Simulation summary

With DFT-PBE, we obtain for EuZnS₂ [R-3m] a formation energy of -1.2 eV per atom. Calculations on Li₆CSe [P-6m2] with DFT-PBEsol yield a formation energy of -0.2 eV per atom. With DFT-PBE, we obtain for LiAgF₂ [R-3m] (remark: doubtful: it includes the strain energy of another functional's geometry) a formation energy of -1.9 eV per atom. Calculations on Nb3MoN4 [Pm-3m] with revPBE (remark: doubtful: it includes the strain energy of another functional's geometry) yield a formation energy of -0.6 eV per atom. With DFT-PBEsol, we obtain for Nb3V2CN4 [Amm2] a formation energy of -1.1 eV per atom. With DFT (LDA), we obtain for NbSeTe [P-3m1] a formation energy of -0.6 eV per atom. With DFT-PBEsol, we obtain for Li₂TaNbO₆ [R3] a formation energy of -2.7 eV per atom. Calculations on CsRbAgSbCl₆ [F-43m] with DFT-PBEsol yield a formation energy of -1.3 eV per atom. With DFT-PBEsol, we obtain for V2S5 [I4/mmm] (remark: doubtful: it includes the strain energy of another functional's geometry) a formation energy of -0.4 eV per atom. With PET-OMat-S+D3(BJ) (machine-learned potential), we obtain for LuTlPI [R3m] a formation energy of -1.1 eV per atom. Calculations on layered perovskite Li₂SrTa₂O₇ [I4/mmm] with DFT-PBE yield a formation energy of -2.8 eV per atom. With DFT-PBE, we obtain for TaAsO [C2/m] (remark: doubtful: it includes the strain energy of another functional's geometry) a formation energy of -1.2 eV per atom.